{"compound": "trigonal V3Ta3C2N", "space_group": "P3", "method": "DFT-PBEsol", "heat of formation [eV/atom]": -0.7}
{"compound": "orthorhombic WTaTi", "space_group": "Imma", "method": "MS2", "near-Fermi-level density of states (DOS, window half-width ≈ 0.2 eV) [states/eV per atom]": 0.914}